Simulation summary

the second transition state in the aqueous cleavage of the In-O bond of In(OH)2(H2O)-OIn(OH)2(H2O) (a cluster model of In2O3) by HF with H3O⁺, 3 further explicit waters, etchant at 1 mol/L, its parts already together, a path on which the metal first binds the new group; at this point: In-O breaks and H transfer by B3LYP-D4/C-PCM → internuclear distance of the scissile In–O bond to the leaving group 2.997 Å, magnitude of the imaginary wavenumber 120 cm-1
gaseous [In(OMe)]2 by PBE0-D3(BJ) → R(In-O), central atom-ligand 2.218 Å, central In atomic charge from intrinsic atomic orbitals 0.48 e, q_Bader(In), central atom 0.73 e, M–M distance, where M is the central atom 3.577 Å
the second transition state in the aqueous cleavage of the In-O bond of In(OH)2(H2O)-OIn(OH)2(H2O) (a cluster model of In2O3) by Cl⁻, 3 further explicit waters, etchant at 1 mol/L, a path on which the metal first binds the new group; at this point: In-O breaks by B3LYP-D4/C-PCM → internuclear distance of the scissile In–O bond to the leaving group 2.987 Å, magnitude of the imaginary wavenumber 94 cm-1
the second transition state in the aqueous cleavage of the In-O bond of In(OH)2(H2O)-OSn(OH)3 (a cluster model of an oxide of In, Ga, Zn or Sn, such as IGZO or ITO) by F⁻, 3 further explicit waters, etchant at 1 mol/L, a path on which the metal first binds the new group; at this point: In-O breaks by B3LYP-D4/C-PCM → internuclear distance of the scissile In–O bond to the leaving group 3.016 Å, magnitude of the imaginary wavenumber 62 cm-1
second intermediate in the aqueous cleavage of the In-O bond of In(OH)2(H2O)-OIn(OH)2(H2O) (a cluster model of In2O3) by HO2⁻ (keeping its O-O bond), 3 further explicit waters, etchant at 1 mol/L, a path on which the metal first binds the new group; at this point: with the bond whole and a new group other than water on the metal by B3LYP-D4/C-PCM → internuclear distance of the scissile In–O bond to the leaving group 2.148 Å
third transition state in the aqueous cleavage of the In-O bond of In(OH)2(H2O)-OIn(OH)2(H2O) (a cluster model of In2O3) by HO2⁻ (keeping its O-O bond), 3 further explicit waters, etchant at 1 mol/L, a path on which the metal first binds the new group; at this point: In-O breaks by B3LYP-D4/C-PCM → internuclear distance of the scissile In–O bond to the leaving group 3.108 Å, magnitude of the imaginary wavenumber 80 cm-1
first intermediate in the aqueous cleavage of the In-O bond of In(OH)2(H2O)-OZn(OH)(H2O)2 (a cluster model of an oxide of In, Ga, Zn or Sn, such as IGZO or ITO) by H2O2 (keeping its O-O bond), 3 further explicit waters, etchant at 1 mol/L, a path on which the metal first binds the new group; at this point: with the bond whole and a new group other than water on the metal by B3LYP-D4/C-PCM → internuclear distance of the scissile In–O bond to the leaving group 2.152 Å
the first transition state in the aqueous cleavage of the In-O bond of In(OH)2(H2O)-OZn(OH)(H2O)2 (a cluster model of an oxide of In, Ga, Zn or Sn, such as IGZO or ITO) by oxalic acid, 3 further explicit waters, etchant at 1 mol/L, a path on which the metal first binds the new group; at this point: In-O forms by B3LYP-D4/C-PCM → internuclear distance of the scissile In–O bond to the leaving group 2.143 Å, magnitude of the imaginary wavenumber 80 cm-1, length of the forming In–O bond 3.059 Å, entering group–reaction centre–leaving group angle 81 °
transition state in the aqueous cleavage of the In-O bond of In(OH)2(H2O)-OZn(OH)(H2O)2 (a cluster model of an oxide of In, Ga, Zn or Sn, such as IGZO or ITO) by water, 3 further explicit waters, in pure water, hydrolysis; at this point: In-O breaks by B3LYP-D4/C-PCM → internuclear distance of the scissile In–O bond to the leaving group 3.070 Å, magnitude of the imaginary wavenumber 98 cm-1
first transition state in the aqueous cleavage of the In-O bond of In(OH)2(H2O)-OZn(OH)(H2O)2 (a cluster model of an oxide of In, Ga, Zn or Sn, such as IGZO or ITO) by HF2⁻, 3 further explicit waters, etchant at 1 mol/L, a path on which the metal first binds the new group; at this point: In-F forms by B3LYP-D4/C-PCM → internuclear distance of the scissile In–O bond to the leaving group 2.120 Å, magnitude of the imaginary wavenumber 56 cm-1, length of the forming In–F bond 3.108 Å, entering group–reaction centre–leaving group angle 157 °
transition state in the aqueous cleavage of the In-O bond of InF2(H2O)-OIn(OH)2(H2O) (a cluster model of In2O3) by acid hydrolysis with H3O⁺, 3 further explicit waters, etchant at 1 mol/L, hydrolysis; at this point: In-O breaks by B3LYP-D4/C-PCM → internuclear distance of the scissile In–O bond to the leaving group 3.078 Å, magnitude of the imaginary wavenumber 89 cm-1
transition state 1 of the In(OH)2(H2O)-OIn(OH)2(H2O) + HF2⁻ reaction in water (In–O scission, cluster model of In2O3), 3 further explicit waters, etchant at 1 mol/L, a path on which the metal first binds the new group; at this point: In-F forms by B3LYP-D4/C-PCM → internuclear distance of the scissile In–O bond to the leaving group 2.116 Å, magnitude of the imaginary wavenumber 113 cm-1, length of the forming In–F bond 2.921 Å, entering group–reaction centre–leaving group angle 86 °
gaseous In(OEt)⁺, doublet, cation of: ethoxoindium by ωB97X-D3(BJ) → In–O interatomic distance 2.469 Å